Computed values

| Formula | Space group | System | Functional | Result |
|---|---|---|---|---|
| cubic Ru6Hf2B | Fm-3m | C dopant on a B site (C(B)), 1 in 4 | MACE-MPA-0 (machine-learned potential) | substitutional energy 0.39 eV |
| triclinic AgBaF5 | P-1 | - | r2SCAN meta-GGA | calculated largest eigenvalue gap in the neighborhood of the Fermi level 4.814 eV; calculated HOMO-LUMO energy gap ΔE_HL 1.639 eV |